DFT results

Calculations on the reaction GaCl3(g) + H* → GaCl2* + HCl(g) (exchange with a surface group; the two bonds swap partners) at a surface Ge atom next to Si on Si(001)-(2×1)-H surface (2.36 nm² cell) with rev-vdW-DF2//r2SCAN+rVV10 (remark: not checked against measurements) yield an adsorption energy prior to reaction, negative for binding of -0.65 eV, a net reaction energy including product desorption, from separated reactants to separated products of -0.07 eV, a reaction energy excluding product desorption (separated reactants to adsorbed products) of -0.38 eV and a desorption energy of the gas-phase product of 0.31 eV.